Computed values

gallium vanadium oxide Ga2V4O9 (C2/c); r2SCAN+U and HSE06; highest polar longitudinal frequency 742 cm-1
IO4PSr2 (P21/c); r²SCAN; highest polar longitudinal frequency 1119 cm-1
zinc silicofluoride (R-3); r²SCAN; highest polar longitudinal frequency 850 cm-1
manganese iron fluoride Mn2FeF6 (P42/mnm); r2SCAN+U and HSE06; highest polar longitudinal frequency 511 cm-1
sodium copper arsenide Na2CuAs (Cmcm); r²SCAN; highest polar longitudinal frequency 306 cm-1
strontium manganese oxide Sr7Mn4O15 (P21/c); r2SCAN+U and HSE06; highest polar longitudinal frequency 822 cm-1
AuBS2 (C2/c); r2SCAN and r2SCAN+rVV10; highest polar longitudinal frequency 730 cm-1
Ag2GeS4Sn (Pmn21); r²SCAN; highest polar longitudinal frequency 405 cm-1
barium bismuth oxide BaBi2O6 (Fddd); r²SCAN; highest polar longitudinal frequency 578 cm-1
MgV4O8 (Pm); r2SCAN+U and HSE06; highest polar longitudinal frequency 797 cm-1
Na2Mn(SO4)2·2H2O (P21/c); r2SCAN+U and HSE06; highest polar longitudinal frequency 3403 cm-1
Ca3Fe2TiO8 (P21); r2SCAN+U and HSE06; highest polar longitudinal frequency 798 cm-1
Ag2SSe2Te (Cc); r2SCAN and r2SCAN+rVV10; highest polar longitudinal frequency 336 cm-1
lithium decahydro-closo-decaborate (P6422); r²SCAN; highest polar longitudinal frequency 2595 cm-1
AsCa2OSbSr2 (I4mm); r2SCAN and r2SCAN+rVV10; highest polar longitudinal frequency 387 cm-1
stannic selenite (P21/c); r²SCAN; highest polar longitudinal frequency 895 cm-1